First-principles data

Pb2V2O7 (P21/c), temperature: 300 by r2SCAN+U+rVV10 → four-phonon contribution to the total scattering rate of heat-carrying phonons at 300 K (BTE, r2SCAN+U) 17.0 %, Λ_50 (r2SCAN+U phonon BTE, 300 K) 8.2 nm